ωB97M-V/SMD//B3LYP-D4 predicts that aq. H2O2 oxidation of SiH(SiH3)2-GeH3 (Si-Ge bond, SiGe cluster model) (multistep oxidation in 1 M etchant with 3 extra explicit solvent waters) (remark: this method missed its lab check; in ωB97M-V/SMD it lies below a neighboring minimum, so is no barrier from that side) has a Gibbs free energy of the first transition state (Si-O bond formation and 2 H transfers) relative to the separated reactants at 25 °C of 102.6 kJ/mol. r2SCAN + T-matrix and Boltzmann transport gives Mn on Al's site in alpha-Al2O3 in R-3c (charge +1, 3 unpaired electrons, no free-carrier scattering, 1e20 defects/cm³) (remark: this method missed its lab check on dopants that give free carriers; the defect's scattering is probably a little low; leaves out scattering by the defect's spin or reorientation) an avg. phonon-defect scattering rate (ΔIFC only, f = 2 THz) of 0.059 ns⁻¹, an avg. phonon-defect scattering rate (ΔIFC only, f = 3 THz) of 0.35 ns⁻¹, an avg. phonon-defect scattering rate (ΔIFC only, f = 4 THz) of 1.2 ns⁻¹, an avg. phonon-defect scattering rate (ΔIFC only, f = 6 THz) of 6.8 ns⁻¹, an avg. phonon-defect scattering rate (ΔIFC only, f = 8 THz) of 21 ns⁻¹ and an avg. phonon-defect scattering rate (ΔIFC only, f = 12 THz) of 60 ns⁻¹. r2SCAN+rVV10//rev-vdW-DF2 gives BH3 adsorbed on Mo(110) precovered with 1.7 (CH3)3CN per nm² (1.75 nm² cell) (remark: the same calculation in rev-vdW-DF2 missed its lab check on clean surfaces; the clean surface's cell may differ in width) an E_ads − E_ads(clean surface), positive if weaker of -0.06 eV. HSE06 ΔSCF on r2SCAN+rVV10 geometries predicts that a C atom (in C5HF6O2, which has no bond to the surface; bonded to H and 2 C) of reacted hexafluoroacetylacetone (enol) (split into C5HF6O2 (with no bond to the surface) and H (on N)) on AlN(0001), with NH2 on three in four of the top Al atoms and NH3 on the rest (coverage 1.00 per nm²) (remark: not checked against measurements; the slab has an unscreened polarization field; other products may be lower) has a C 1s core-level shift relative to C bonded to H and 2 C in gas-phase Hhfac of -3.73 eV. HSE06 on r2SCAN geometries predicts that a Ga atom (bonded to 4 O; 3.85 Å from the defect) at an O vacancy holding one H (charge +1; as H on metal; the missing O was bonded to 3 Ga; nearest metals Ga at 1.8 Å, Ga at 2.2 Å, Ga at 2.4 Å, Ga at 3.3 Å and Ga at 3.5 Å) in amorphous Ga-Zn oxide (Ga:Zn = 5:1) (remark: such values missed their lab check; a learned potential made the glass) has a ⁷¹Ga QCC (C_Q) of 23.1 MHz. LAK on r2SCAN geometries gives an O atom (of a hydroxyl; neighbours Zn at 2.07 Å (which has 5 O), Zn at 2.09 Å (5 O), In at 2.26 Å (7 O); H at 0.988 Å; 0.99 Å from the defect) at interstitial H (charge +1; as a hydroxyl; nearest metals Zn at 2.2 Å, Zn at 2.4 Å, Zn at 2.7 Å, In at 2.7 Å and In at 2.9 Å) in glassy InGaZnO4 (remark: such values missed their lab check; a learned potential made the glass) a NQCC C_Q for ¹⁷O of -5.42 MHz and a quadrupolar asymmetry of 0.30. ωB97M-V//ωB97X-D3(BJ) predicts that the reaction Hf(OH)2(g) + e⁻ → Hf(OH)(g) + OH⁻(g) (remark: not checked against measurements) has a thermochemical threshold at 0 K of 3.90 eV. RPBE//rev-vdW-DF2 predicts that CH3OH(ads) → CH3O(ads) + H(ads) on Si-terminated RhSi(011) (MnP type, axes b < a < c) (remark: not checked against measurements) has a reaction energy with each species adsorbed separately of -0.81 eV. r2SCAN+rVV10 gives a shorted SrRuO3(001)/PbTiO3(001)/SrRuO3(001) MFM stack (tetragonal P4mm ferroelectric, RuO2 electrode termination) (21 cation planes thick, ending in PbO, cubic perovskite SrRuO3 strained to fit the film, abrupt single-domain model, planes counted from the interface that the polarization points away from) (remark: not checked against measurements) a Fermi-level density of states of cation layer 7 of 9e-07 per eV per cation, a Fermi-level density of states of cation layer 8 of 7.6e-07 per eV per cation, a Fermi-level density of states of cation layer 9 of 4.9e-08 per eV per cation, a Fermi-level density of states of cation layer 10 of 4.7e-08 per eV per cation, a Fermi-level density of states of cation layer 11 of 1e-08 per eV per cation and a Fermi-level density of states of cation layer 12 of 1.3e-07 per eV per cation. DFT-PBEsol predicts that Sc at the Σ9 (221)[1-10] symmetric tilt grain boundary in fcc Cu (one solute atom per 0.77 nm²) (remark: only its sign in r2SCAN was checked against measurements) has a Rice-Wang change in cleavage work per impurity atom (negative when embrittling), impurity left in place on cleavage of 0.16 eV. RPBE on rescaled r2SCAN geometries (VASP) gives Hf_Ag at the (111) intrinsic stacking fault in silver in Fm-3m (vs. its position in the bulk host) (remark: not checked against measurements) a segregation energy in a hexagonally stacked layer 1.2 Å from the fault centre of 0.021 eV and a segregation energy in a cubic-stacked layer 3.6 Å from the fault centre of 0.004 eV. harmonic transition-state theory on optB88-vdW//rev-vdW-DF2 predicts that the dissociation of adsorbed Cp into adsorbed cyclo[CCHCHCHCH] and an adsorbed H atom on Ni(111) (remark: the same calculation in rev-vdW-DF2 missed its lab check on barriers) has a lg(k_fwd/s⁻¹) at 200 °C of 1.6, a lg(k_fwd/s⁻¹) at 300 °C of 3.7, a lg(k_fwd/s⁻¹) at 400 °C of 5.2 and a log10 of the reverse rate constant in s⁻¹ at 300 °C, per site at unit coverages of 9.1. a collision-limit estimate on CCSD(T)//PBE0-D3(BJ) gives the gas-phase reaction V(SiMe3)Cl3 → VCl3 + SiMe3 (remark: not checked against measurements; the program warned about an electronic state) a log10 of an upper bound on the high-pressure rate constant in s⁻¹ at 200 °C of -2.9, a log10 of an upper bound on the high-pressure rate constant in s⁻¹ at 300 °C of 0.9 and a log10 of an upper bound on the high-pressure rate constant in s⁻¹ at 400 °C of 3.6. DFT-r2SCAN predicts that Ag on Hf's site in monoclinic HfO2 in P21/c (remark: the spin is unsure) has a m_loc(Ag), q = -2, PAW-sphere projection of 0.47 Bohr magnetons. transition-state theory on r2SCAN+rVV10 gives the reaction Zr-O + NH3 → Zr-NH2 + H-O of one molecule with one Zr-O bond in ZrO2 with an amorphous structure (breaking one 2.03 Å bond, chosen for its low saddle-point energy, between an attacked Zr with 7 O ligands and a leaving O linking 3 Zr at 106° and 110° to the bond) (remark: not checked against measurements; a learned potential made the glass; other bonds change too; the search is unsure in glasses with a metal; includes the molecule's move from another atom, where it may react more easily; the attacked bond doesn't fully break; no tunnelling or back reaction) a log10 of the rate constant in s⁻¹ from the pre-reaction complex at 400 °C of 9.7 and a log10 of the rate constant in s⁻¹ from the pre-reaction complex at 900 °C of 11.2. RPBE ΔSCF on r2SCAN+rVV10 geometries predicts that a C atom (in C2H5; bonded to 2 H and C, and to Si of the surface) of reacted GaEt3 (split into C4H10Ga (on Co and Si) and C2H5 (on Si)) on bare CoSi2(111), ending in a Si-Co-Si trilayer (coverage 0.91 per nm²) (remark: its lab check passed, but had no case like this; other products may be lower) has a C 1s binding energy (referenced to the Fermi level, calibrated to one measured line) of 283.37 eV.